Calculated properties

Crystal, Theory, Remark, "Energy of formation from CH4(g), HF(g) and H2(g) [eV]"
adsorbed CF on Ru(0001), RPBE//rev-vdW-DF2, the same calculation in rev-vdW-DF2 missed its lab check, 1.57